{"formula": "Na5H7Se4O18", "sg": "P-1", "xc": "DFT-r2SCAN", "linear pressure coefficient of Eg [meV/GPa]": 21.7, "calculated V(dE_g/dV) [eV]": -0.75, "calculated slope of the minimum direct gap vs. ln(V/V0) [eV]": -0.65, "bulk modulus [GPa]": 34.4}